PBE predicts that Cs2CuAlBr6 (space group Fm-3m, no. 225) has a lowest optical phonon at the zone centre (negative if imaginary) of -55.87 cm⁻¹. PET-OMAD-S (machine-learned potential) gives MgCd2SSe2 (space group Imm2, no. 44) a lowest optical phonon at the zone centre (negative if imaginary) of 40.76 cm⁻¹. PBE+D3(BJ) predicts that CaCdBr4 (space group C2/m, no. 12) has a lowest optical phonon at the zone centre (negative if imaginary) of 48.85 cm⁻¹. PBEsol predicts that spinel MgIn2S4 has a lowest optical phonon at the zone centre (negative if imaginary) of 47.39 cm⁻¹, a mean electronic relative permittivity of 6.301, a long-wavelength refractive index (mean over directions) of 2.510 and a birefringence (extraordinary less ordinary index) of 0.000. SevenNet-l3i5 (machine-learned potential) predicts that Sr2TiNbO6 (space group P4/mmm, no. 123) has a lowest optical phonon at the zone centre (negative if imaginary) of 74.80 cm⁻¹. PBE predicts that L12 ScAl3 (space group Pm-3m) (+1.5% biaxial strain in the (001) plane, other dimensions held) has a lowest optical phonon at the zone centre (negative if imaginary) of 215.8 cm⁻¹. r2SCAN predicts that cubic ZnS (-3.6% biaxial strain parallel to (001)) has a lowest optical phonon at the zone centre (negative if imaginary) of 282.1 cm⁻¹. PET-MAD-S 1.6 (machine-learned potential) gives CdZnSeTe (space group Pmm2, no. 25) (-1% biaxial strain parallel to (001)) a lowest optical phonon at the zone centre (negative if imaginary) of 50.43 cm⁻¹.